[r2SCAN+rVV10] P21/c-phase ZrO₂ with 3.12% of cation sites Ga, 3.12% of cation sites Sc and 1.56% of O sites vacant to compensate charge, 0 GPa, Zr₃₀GaScO₆₃ quasirandom supercell, single configuration: average transverse effective charge Z*T of Ga = 3.50 e, average transverse effective charge Z*T of Zr = 5.27 e, average transverse effective charge Z*T of Sc = 3.99 e, average transverse effective charge Z*T of O = -2.63 e
[transition-state theory on optB88-vdW//r2SCAN+rVV10] bare W(110) surface, tricarbonyl(trimethylenemethane)ruthenium adsorbed on a full inhibitor layer of ethanol (bound by EtOH → C2H5O* + ½ H2; 6.7 per nm²), less one molecule per cell,, 1.48 nm² periodic slab, gas held at 10 Pa (remark: not checked against measurements; it binds more strongly between the inhibitors; the reference layer relaxed to a lower form; with estimated vibrations): log10 of the equilibrium fractional coverage by the intact molecule at 250 °C, ignoring reactions = -10.5
[HSE06-D3(BJ)//r2SCAN+rVV10] H-terminated Si(001)-(2×1) apart from the reaction site, with one P atom in the nearest equivalent top-layer site not bonded to the reaction site, reaction Ge2H6(g) → GeH3* + GeH3* (dissociative adsorption) at the two atoms of one dimer (bare Si and bare Si), P with no H attached, in-plane cell area 2.36 nm2 (remark: not checked against measurements): adsorption energy of the reactant before it reacts (negative values mean binding) = -0.74 eV, reaction energy relative to the separated reactants = -2.90 eV
[r2SCAN+rVV10//rev-vdW-DF2] Ta(CH₃OH)(NH)* dissociation into Ta(NH)* + CH₃OH* on the nitrogen-terminated (10-11) surface of ε-TaN (remark: the same calculation in rev-vdW-DF2 missed its lab check): Ea from the adsorbed reactant = 1.27 eV